1. W at the Σ11 (332)[1-10] symmetric tilt grain boundary in fcc Cu, substituting for Cu, 3.34 solute atoms per nm²: r²SCAN shortest tungsten-tungsten distance 2.53 Å, minimum W-Cu distance 2.62 Å, Bader charge of the W solute 0.43 e, grain boundary expansion relative to the clean boundary, measured along the boundary normal 0.07 Å
2. amorphous In-Ga oxide (In:Ga = 1:5), Ga atom (bonded to 4 O; 3.79 Å from the defect) at interstitial H (charge -1; as H on metal; nearest metals Ga at 1.5 Å, Ga at 3.0 Å, Ga at 3.0 Å, Ga at 3.2 Å and Ga at 3.3 Å): LAK on r²SCAN geometries (remark: such values missed their lab check; a learned potential made the glass; usually not the lowest form at this charge) ⁷¹Ga quadrupolar coupling constant C_Q 23.2 MHz
3. (0001) surface of GaN with an Cl : top-Ga ratio of 3 : 4, reaction Ga(NH2)* + Cl* + NH3(g) → Ga(NH2)2* + HCl(g) at a top Ga atom (originally bonded to 3 N and 2 Cl), 1.05 nm² slab cell: rev-vdW-DF2//r²SCAN+rVV10 (remark: not checked against measurements; a state may be metastable; the polar slab has an unscreened field) reaction energy of ligand uptake 0.64 eV
4. LaCl3(10-10), reaction La(C2H5)* + 2 Cl* → La vacancy + LaCl2(C2H5)(g) at a top La atom (originally bonded to 8 Cl), 1.96 nm² slab cell: RPBE//r²SCAN+rVV10 (remark: not checked against measurements) desorption energy of the volatile etch product 1.79 eV
5. hexagonal aluminium nitride (P63mc), (10-10) cleavage through a layer of substitutional Si on N sites, wurtzite-type, 1 Si per 4 planar primitive cells (1.62 at./nm²), electrically neutral cell, fracture through the 1.79 Å gap between atomic planes, Al and N in the outermost layer of each face: r²SCAN rigid-body separation energy E_sep at a crack opening of 0.25 Å 0.519 J m⁻², rigid-body separation energy E_sep at a crack opening of 0.45 Å 1.278 J m⁻², rigid-body separation energy E_sep at a crack opening of 0.65 Å 2.059 J m⁻², rigid-body separation energy E_sep at a crack opening of 0.9 Å 2.915 J m⁻², rigid-body separation energy E_sep at a crack opening of 1.4 Å 4.067 J m⁻², rigid-body separation energy E_sep at a crack opening of 2.2 Å 4.823 J m⁻²
6. diffusion of the interstitial F along the Σ5 (210)[001] symmetric tilt grain boundary in L12 Al3Sc: r²SCAN (remark: not checked against measurements; some host atoms leave their sites in the lowest form) ΔE_seg (reference: same defect in bulk Al3Sc, negative = segregation favored) -1.06 eV
7. tetragonal zirconium(IV) silicate (I41/amd), molybdenum replacing silicon (Mo(Si)), each chemical potential set to the energy per atom of the pure element: HSE06 (remark: a hybrid suits this metal reservoir poorly; not checked against measurements) E_f(q = -3, EF = E_VBM) 22.89 eV, E_f(q = -4, EF = E_VBM) 29.19 eV
8. amorphous In-Ga-Zn oxide (In:Ga:Zn = 10:1:1), In atom (bonded to 6 O; 3.24 Å from the defect) at interstitial H (charge -1; as H on metal; nearest metals In at 1.8 Å, Zn at 2.2 Å, In at 2.8 Å, In at 3.2 Å and In at 3.2 Å): r²SCAN (remark: such values missed their lab check, which had only other elements; a learned potential made the glass; usually not the lowest form at this charge; includes a lasting rearrangement of the glass) ¹¹⁵In quadrupolar coupling constant C_Q 211 MHz, η (EFG) 0.33
9. monoclinic ZrO2 (P21/c), Cl on O's site, on the O site with 3 Zr neighbours at a mean 2.09 Å, net spin 0 μB at charge +3 and 1 μB at charge +2, in a metastable form at charge +2: r²SCAN (remark: it has rearranged away from the named sites; the same atoms are lower as another defect; one charge is never the lowest (negative U); one charge would lose its carrier to a band; this method missed its lab check) triple donor level (+2/+3) above Ev -0.12 eV, triple donor level (+2/+3) below Ec 4.27 eV
10. zinc-blende SiGe (F-43m), Fe on Si's site, an ordered alloy, charge 0, spin 2, about C3v symmetry, nucleus: Si with 4 Ge at 2.39 to 2.40 Å, 7.86 Å from the atom with the most spin, mean of 6 alike: HSE06 (remark: the isotropic part lacks core polarization) isotropic ²⁹Si hyperfine parameter A_iso -1.20 MHz, A_dip(²⁹Si) (A∥ = A_iso + 2A_dip) -0.29 MHz
11. elemental silicon, complex formed by substitutional gold and chromium at an interstitial site (Au(Si)–Cr(i)), charge 0, spin 3/2, about C3v symmetry, nucleus: Si with 4 Si at 2.36 Å, 6.07 Å from the atom with the most spin, mean of 6 alike: HSE06 (remark: may be spin-contaminated; sensitive to the k-mesh) net spin within the atom's Voronoi cell -0.024 electrons, net s-electron spin within the atom's projector augmented-wave sphere -0.002 electrons, Np↑ − Np↓ in the atom's PAW sphere -0.009 electrons, d-projected spin magnetization within the atom's PAW sphere -0.001 electrons
12. one Bi adatom on the H-saturated 4H-SiC(0001) surface, a single H on each topmost Si atom, not reacted with the substrate: rev-vdW-DF2 (remark: the same calculation in r2SCAN+rVV10 missed its lab check; rests on an intact structure that is metastable against reacting with the surface) Eb = E_slab + E_atom − E_slab+atom 0.17 eV
13. reaction Rh(acac)(cod)* + O* → Rh(cod)* + CH3C(O)2CHC(CH3)O* on Rh(100), acac: acetylacetonate, cod: 1,5-cyclooctadiene: harmonic transition-state theory on rev-vdW-DF2 (remark: this method missed its lab check on barriers; only an estimate, as no saddle converged) log₁₀(k1/s⁻¹), forward step, per site with θ = 1 for each adsorbed reactant, T = 200 °C 3.6, log₁₀(k1/s⁻¹), forward step, per site with θ = 1 for each adsorbed reactant, T = 300 °C 5.2, log₁₀(k1/s⁻¹), forward step, per site with θ = 1 for each adsorbed reactant, T = 400 °C 6.2, log10 of the reverse reaction rate per site in s⁻¹ at unit coverages and 300 °C 8.3
14. zinc monoselenide, platinum at an interstitial site (Pt(i)): HSE06 (remark: a lower state may be missing; a charge may not be stable; this method missed its lab check on levels) emission linewidth at 300 K for electron capture by the +1 charge state 0.30 eV
15. hydroxylated (101) face of α-cristobalite SiO2 with 4.9 OH nm⁻² present as single silanols, band of the bend of OH bonded to Si (mixed with the Si-O stretch of OH bonded to Si; motion of the slab's own bonds; the higher in wavenumber of 2 such; one mode per cell) at the reacting site before the step O-MoOCl3* + H2O → O-MoOCl2(OH)* + HCl (earlier: MoOCl4 binds at O-H and loses Cl as HCl), 1.6 nm² per periodic cell: r²SCAN+rVV10 (remark: such values missed their lab check in r2SCAN+rVV10) harmonic frequency ω 949 cm⁻¹
16. (2×1)-reconstructed Ge(100) surface with one Ge–OH and one Ge–H per dimer, all Ge–OH on the same side of the row, O atom (in C5H2F6O2; bonded to C, and to Ge of the surface; accepting an H bond from O) of reacted hexafluoroacetylacetone (enol) (turned into C5H3F6O3 (with OH from the slab, on Ge)), adsorbed at an areal density of 0.78/nm²: PBEsol ΔSCF on r²SCAN+rVV10 geometries (remark: not checked against measurements; other products may be lower) O 1s CLBE shift referenced to the O bonded to C in the free Hhfac molecule -2.58 eV